[HSE06] monoclinic C12H16O3S in P2_1, monoclinic: theoretical E_g^dir = 4.91 eV, theoretical E_gap with SO coupling = 4.91 eV
[r2SCAN] Fe8N in I4/mmm: G = 84.3 GPa, elastic modulus (E) = 221 GPa, Poisson's ratio (μ) = 0.31, ρ = 7.58 g/cm^3, bulk modulus = 196 GPa, universal anisotropy index A^U = 0.27; vs experiment: density 7.41 g/cm³ (α'')